Calculated properties

1. amorphous SiO2 with 4.1 OH per nm², reaction [CH3O3S]* + Mo(CO)6 → [CH3O3S]Mo(CO)5* + CO at a full inhibitor layer of methanesulfonic acid (bound by MeSO3H + OH* → CH3SO3* + H2O; 3.4 per nm²), less one molecule per cell,, 1.45 nm² cell, gas at 10 Pa: transition-state theory on HSE06-D3(BJ)//r2SCAN+rVV10 (remark: not checked against measurements; one patch of a glass that a learned potential made; the slab has a lower form; with estimated vibrations) log10 of the net rate per site in s⁻¹, ignoring competing reactions (150 °C) -8.2, log10 of the net rate per site in s⁻¹, ignoring competing reactions (250 °C) -6.5, log10 of the net rate per site in s⁻¹, ignoring competing reactions (350 °C) -5.4
2. clean Ru(0001) surface, reaction HfI4 → HfI4* (between the inhibitors) at a full inhibitor layer of butanal (bound by butanal → C4H7O* + ½ H2; 3.8 per nm²), surface cell area 1.57 nm², p = 10 Pa: transition-state theory on r2SCAN+rVV10 (remark: not checked against measurements; from a constrained structure, not a true saddle; the inhibitors move aside, over an unknown barrier; the top may be a constrained point on the way into the layer; with estimated vibrations) log10 of the net rate per site in s⁻¹, ignoring competing reactions (150 °C) 0.2, log10 of the net rate per site in s⁻¹, ignoring competing reactions (250 °C) -0.2, log10 of the net rate per site in s⁻¹, ignoring competing reactions (350 °C) -0.5
3. amorphous Si3N4 film surface with NH2 and NH site densities of 4.3 and 4.3 nm⁻², respectively, reaction N-H* + AlMe2(OiPr) → N-AlMe(OiPr)* + CH4 (AlMe2(OiPr) = isopropoxodimethylaluminium), surface cell area 1.16 nm², p = 10 Pa: transition-state theory on ωB97M-V//r2SCAN+rVV10 (remark: r2SCAN+rVV10 missed its lab check on sticking probabilities; its edge-sharing tetrahedra may be unusually reactive; one patch of a glass that a learned potential made; the slab has a lower form; with estimated vibrations) log10 of the net rate per site in s⁻¹, ignoring competing reactions (150 °C) -4.3, log10 of the net rate per site in s⁻¹, ignoring competing reactions (250 °C) -1.0, log10 of the net rate per site in s⁻¹, ignoring competing reactions (350 °C) 0.4, log10 of the net rate per site in s⁻¹, ignoring competing reactions (450 °C) 0.0